Neutral Va_{Si} in SrSi6N8 (Imm2) (4d position, fractional coordinates 0, 0.37, 0.49, Si-rich chemical potential) was studied in DFT (r2SCAN), where its E_f (unrelaxed) equals 9.51 eV and its total magnetic moment change ΔM equals 2 μB. Within r2SCAN+rVV10 with HSE06 band edges, S on P's site in BaP4Te2 (Pnma) (site 4c at 0.1 0.25 0.67, in the growth that favours it most) (remark: further charges may be stable) is found to have an energy of defect formation with the Fermi level at the gap centre of 1.31 eV. The (110) surface of CaCr2Al20 (Fd-3m) (ending in 5 Al over 2 Al) was studied in DFT (r2SCAN), where its WF equals 4.24 eV. Within DD-RSH-CAM, Mg_{Sn} in dolomite-type MgSnB2O6 is found to have a (-/2-) thermodynamic transition level above the valence band edge of 3.30 eV and a (-/2-) thermodynamic transition level below the conduction band edge of 4.56 eV.